Simulation summary

monoclinic HfO2 (space group P21/c) by PBE -> calculated energy gap 4.05 eV [measured: band gap = 5.7 eV (monoclinic)]
PbCdSeTe (space group R3m) by SevenNet-0 (machine-learned potential) -> polycrystalline shear modulus in the Voigt-Reuss-Hill approximation 14.84 GPa, aggregate Young's modulus Y (VRH) 40.06 GPa, c$_{11}$ 58.86 GPa, c$_{12}$ 35.71 GPa, c$_{13}$ 35.29 GPa, c$_{33}$ 69.72 GPa